Computed values

SnGdC (P4/nmm) by GGA-PBEsol -> heat of formation 0.24 eV/atom
Al₂Na₂PoTe₃ (Fmm2) by vdW-DF-C09 -> heat of formation -0.65 eV/atom
TiAgCuSn (F-43m) by vdW-DF2 -> heat of formation 0.20 eV/atom
ordered K₀.₅Na₀.₅SrBr₃ (R3) by MACE-MPA-0+D3(BJ) (machine-learned potential) -> heat of formation -2.22 eV/atom